Simulation summary

formula, space group, case, functional, remark, diagonal element of the isotropic on-site force-constant matrix of Te [eV/Å²]
carbon, "Fd-3m, no. 227", "Te on a lattice site (Te_C), charge state +2", GGA-PBEsol, "from a small supercell, whose images affect the defect strongly", 57.0
zinc blende indium monophosphide, "F-43m, no. 216", "Te-on-P substitution (Te_P), charge state +1", GGA-PBEsol, -, 7.2